Cs₂Cu₃P₂Rb (R3̄m), temperature: 300 by Boltzmann equation in PET-MAD, on a structure that the potential relaxed and DFT didn't -> isotropic average of the lattice thermal conductivity κl at 300 K from MLP-based BTE calculations 0.72 W/m·K, lattice thermal conductivity along the most conductive direction at 300 K from the Boltzmann transport equation with a machine-learned potential 0.76 W/m·K, phonon thermal conductivity κph in the direction where it is lowest, from the Boltzmann equation with an ML potential at 300 K 0.65 W/m·K, max/min LTC anisotropy at 300 K (MLIP-BTE) 1.18, directionally averaged lattice thermal conductivity κL of the isotopically pure crystal at 300 K from the phonon BTE with an ML potential 0.73 W/m·K, average phonon broadening relative to mode frequency at 300 K from the BTE with a machine-learning force field 5.4 %
Na2F (R-3m) by r²SCAN+rVV10 -> formation energy per atom -1.9 eV atom⁻¹